tetragonal Ta3MnRu2 (space group P4/mmm); r²SCAN+rVV10; electronic density of states near the Fermi level (within about 0.2 eV) 0.795 states/eV per atom
Ti2V3Ir (space group R-3m); BEEF-vdW; cell volume per atom 15.1 A^3/atom
cubic FeAl2 (space group Fd-3m), neutral Al vacancy defect (12-fold site), 24-atom cell, Al-rich; LAK (remark: doubtful: it includes the strain energy of another functional's geometry); formation energy 1.85 eV
Mg2BN2Br (space group C2/c); HSE06 hybrid DFT; calculated band gap E_g 4.62 eV
Sc2Co3Pt (space group R-3m), Zn substituting for Co, 8.33% Zn; PBEsol+DMFT; max. long-lived d moment (PM state) 0.371 μB; largest instantaneous d-shell moment m_inst 1.487 μB
tetragonal Na3WO4Cl (space group P4/nmm), P dopant on an O site, 1 in 16; CAM-B3LYP; calculated energy separation between the highest filled and lowest empty states 4.576 eV; net magnetic moment of the simulation cell (spin only) 1 μB; largest single-site spin moment (m_max) 0.441 μB
Pt5Ni (space group Cmmm), (010) surface, 17.4 Å film; HSE06 hybrid DFT; electronic density of states near the Fermi level (within about 0.2 eV) 0.583 states/eV per atom; spin polarisation near the Fermi level 1.36 %; largest single-site spin moment (m_max) 1.533 μB
monoclinic Ti2MnTe6 (space group C2/m), isolated sheet, 1 layer; HSE06 hybrid DFT; E_vac − E_F 4.92 eV